TiHfPb2O6 (Fm-3m) (under biaxial strain of -1% in the (001) plane) was studied in r2SCAN, where its harmonic mean of the directional hole effective masses equals 0.461 m₀, its ΔE vs. the undeformed cell equals 3.320 meV/atom and its average in-plane stress (tensile positive) equals -3.897 GPa.